[HSEsol] Cu9Al27As17NSe18 (Pmm2): calculated Eg = 1.6 eV
[r²SCAN+rVV10] Fe4Co (I4/mmm): calculated Eg = 0.0 eV
[DFT-r2SCAN] trigonal Al4Ir2Li3 (P-3m1): calculated Eg = 0.0 eV
[DFT-HSE06] trigonal IrLi17O36Ta18 (P-3m1): calculated Eg = 2.6 eV
[DFT-HSE06] Li4TiS4 (I-42m): calculated Eg = 3.5 eV
[DD-r²SCANH with spin-orbit coupling] LaCuW2O8 (P-1): calculated Eg = 3.1 eV
[DFT-HSE06] trigonal BaMgO2 (P3121): calculated Eg = 4.8 eV
[DFT-HSE06] hexagonal FeNNa (P63mc): calculated Eg = 2.5 eV
[DFT-r2SCAN] cubic Bi (Fm-3m), spin polarization neglected: calculated Eg = 0.0 eV [measured: Bi (phase not stated): band gap 0.8 eV (monolayer, planar honeycomb bonded to SiC(0001), topologically nontrivial gap)]
[DFT-HSE06] Nd2Mo3O12 (Pbcn) (remark: 4f levels left out): calculated Eg = 5.5 eV
[GW (G0W0@r²SCAN)] monoclinic BN2Na3 (P21/c): calculated Eg = 4.0 eV
[DFT-HSE06] rhombohedral Ba3Bi2O8 (R-3m): calculated Eg = 2.9 eV
[r²SCAN+rVV10] rhombohedral Al4CdSSb4 (R3m): calculated Eg = 1.0 eV
[DFT-HSE06] ilmenite-type O3SiZn: calculated Eg = 6.0 eV
[DFT-HSE06] cubic Ga2MnO4 (Fd-3m): calculated Eg = 3.2 eV
[DD-r²SCANH with spin-orbit coupling] monoclinic O3W (P21/c): calculated Eg = 3.5 eV [measured: O3W (phase not stated): band gap 2.8 eV (indirect, approximate)]